DFT results

Compound, Symmetry, System, Method, Result
GaN, -, "P–Mg complex (PN–MgGa), charge 0, spin 1/2, about C3v symmetry, nucleus: N with 3 Ga at 1.91 to 1.93 Å and 1 Mg at 1.99 Å, 3.28 Å from the atom with the most spin, mean of 3 alike", DD-PBE0 on HSE06 geometries, isotropic ¹⁴N hyperfine coupling a 5.52 MHz; axial ¹⁴N hyperfine coupling b (A∥ = a + 2b) 3.40 MHz; quadrupole coupling eQVzz/h of ¹⁴N -1.84 MHz; net spin on the atom (in its Voronoi cell) 0.064 electrons
BN, F4̄3m, "vacancy–Si complex (VB–SiB), charge -1, spin 1/2, about Cs symmetry, nucleus: N with 4 B at 1.56 to 1.59 Å, 2.43 Å from the atom with the most spin", HSE06, isotropic ¹⁴N hyperfine coupling a 8.81 MHz; axial ¹⁴N hyperfine coupling b (A∥ = a + 2b) 2.71 MHz; quadrupole coupling eQVzz/h of ¹⁴N 0.14 MHz; field-gradient asymmetry η 0.08; net spin on the atom (in its Voronoi cell) 0.042 electrons; net s spin on the atom (in its PAW sphere) 0.004 electrons